Calculated properties

Within HSE06 hybrid DFT, AlSb(111)B with an InP(111)A overlayer, lattice match 3 (remark: not checked against measurements) is found to have a VBO (InP relative to AlSb) of -0.68 eV and a CBO (InP relative to AlSb) of -0.85 eV. Within r2SCAN with HSE06 band edges, TiRe on 4H-SiC(000-1) (remark: this method failed its lab check) is found to have an electron injection barrier of 1.22 eV and a hole injection barrier of 1.91 eV. C2/m Ta2Te3(20-1) on I-42d AgInS2(101) was studied in r2SCAN+rVV10 with HSE06 band edges (remark: this method failed a lab check: a barrier's change between two metals on one substrate), where its electron injection barrier equals 0.56 eV and its hole injection barrier equals 0.89 eV. Within r2SCAN meta-GGA, crystalline HfV on amorphous HfSiO4 with 2 O/nm² between them (remark: a learned potential made the glass) is found to have a workfunction of the detached gate metal of 3.750 eV and a work of separation with slabs frozen at the interface geometry of 2.598 J m-2. V3Rh on CdSe(10-10) was studied in r2SCAN with HSE06 band edges (remark: this method failed its lab check), where its electron injection barrier equals -0.37 eV and its hole injection barrier equals 1.79 eV. a film of Ti3Al(10-10) on ZnTe(110) was studied in r2SCAN+rVV10 (remark: this method failed a lab check: work of separation), where its W_sep equals 1.70 J m-2. the 2D heterostructure MoO3/ZrNCl was studied in r2SCAN+rVV10 with HSE06 band edges (remark: unreliable, as it has next to no gap), where its CBO (MoO3 relative to ZrNCl) equals -2.063 eV. F interstitial at the abrupt Si(111)/SiO2 interface (1.95×10¹⁴ atoms/cm²) was studied in HSE06 hybrid DFT (remark: another sort of site lies lower; an idealized interface; this method failed its lab check), where its segregation energy relative to bulk silicon equals -1.20 eV.